DFT results

compound & space group & functional & ρ [g cm⁻³] & formation energy with respect to competing phases [meV atom⁻¹] & cohesive energy E$_{c}$ [eV atom⁻¹] \\
\hline
LiAlC & P4/nmm & r2SCAN+rVV10 & 2.35 & 60 & 4.53 \\